Within r2SCAN+rVV10, a surface Al atom (bonded to 3 O, and to Cl of the adsorbate; 0.5 Å above the adsorbate-free surface's top heavy atom) beside reacted WOCl4 (split into Cl2OW (on Al and O) and 2 × Cl (on Al)) on bare alpha-Al2O3 (0001) (coverage 0.73 per nm²) (remark: other products may be lower) is found to have a length of the shortest aluminum–oxygen bond of 1.75 Å, a distance from Al to its farthest bonded O neighbor of 1.77 Å and an Al–Cl(ads) bond length of 2.13 Å.